Simulation summary

Formula; Space group; Theory; Result
Hg₂CrTa₂Se₆; No. 12; r2SCAN+rVV10; "zz component of the Cr electric-field-gradient tensor in its principal axis system -2.79 ×10²¹ V/m²; Cr quadrupolar asymmetry parameter η_Q 0.00; Cr NQCC (absolute value) 10.1 MHz; highest nuclear quadrupole resonance frequency of chromium 5.07 MHz; zz component of the Ta electric-field-gradient tensor in its principal axis system -12.7 ×10²¹ V/m²; Ta quadrupolar asymmetry parameter η_Q 0.03"
NiZr₂S₄; No. 227; DFT (r2SCAN); "zz component of the Ni electric-field-gradient tensor in its principal axis system 0.00 ×10²¹ V/m²; zz component of the Zr electric-field-gradient tensor in its principal axis system 1.56 ×10²¹ V/m²; Zr quadrupolar asymmetry parameter η_Q 0.00; Zr NQCC (absolute value) 6.63 MHz; highest nuclear quadrupole resonance frequency of zirconium 1.99 MHz; zz component of the S electric-field-gradient tensor in its principal axis system 2.53 ×10²¹ V/m²"